| Crystal | Case | Theory | Remark | Result |
|---|---|---|---|---|
| MFM capacitor at V = 0 (film: Pca21 Hf0.5Zr0.5O2 (001), both electrodes: Mo (110)) | 8 cation planes thick, ordered alloy, at -2% biaxial strain, bcc Mo strained to fit the film, abrupt single-domain model, polarization counted from cubic fluorite, planes counted from the interface that the polarization points away from | r²SCAN+rVV10 | not checked against measurements | out-of-plane polar displacement of cations relative to anions in cation layer 2 0.29 angstrom; out-of-plane polar displacement of cations relative to anions in cation layer 3 0.31 angstrom; out-of-plane polar displacement of cations relative to anions in cation layer 4 0.31 angstrom; out-of-plane polar displacement of cations relative to anions in cation layer 5 0.31 angstrom; out-of-plane polar displacement of cations relative to anions in cation layer 6 0.32 angstrom; out-of-plane polar displacement of cations relative to anions in cation layer 7 0.32 angstrom |
| low-density amorphous InGaZnO4 (4.75 g/cm³) | O atom (bonded to 3 In; 3.38 Å from the defect) at an O vacancy holding one H (charge +1; as H on metal; the missing O was bonded to 2 In and 1 Ga; nearest metals Ga at 1.8 Å, In at 2.3 Å, In at 2.4 Å, Ga at 3.3 Å and Zn at 3.4 Å) | r²SCAN | not checked against measurements; a learned potential made the glass; without the cell's charged background, about 0.2 eV higher per unit of positive charge; with the core hole its sign may differ | initial-state O 1s core-level binding energy shift relative to the O average in the defect-free film 0.75 eV; change in the atom's initial-state O 1s binding energy on introducing the defect 0.21 eV |